Computed values

Within DFT-PBEsol, a neutral La vacancy (V$_{\mathrm{La}}$) (12-fold site) in La$_3$Al$_4$Si$_6$ (P$\bar{3}$m1, no. 164) (52-atom cell) is found to have a density of states N(E) averaged over approximately E$_F$ ± 0.4 eV of 0.340 states/eV per atom.
Within HISS, a neutral Co-on-Al antisite (next to 6 Al, 4 Cu and 1 Rh) in RhCoCu2Al6 (P3m1) (30-atom cell) (remark: doubtful: the cells may be in different spin or electronic states, so their differences needn't come from the stated change) is found to have a density of states N(E) averaged over approximately E$_F$ ± 0.4 eV of 0.233 states/eV per atom.
A neutral W vacancy (V$_{\mathrm{W}}$) in WMo$_5$Al$_2$ (P$\bar{4}$m2, no. 115) (32-atom cell) was studied in DFT-r2SCAN, where its average outward movement of the atoms coordinating the defect site equals -0.004 angstrom and its largest host-atom relaxation distance equals 0.088 angstrom.
A 2D slab of Sn$_2$InSbSe$_5$ (Cmc2$_1$, no. 36) (2 layers) was studied in DFT-HSE06, where its computed bandgap equals 1.28 eV.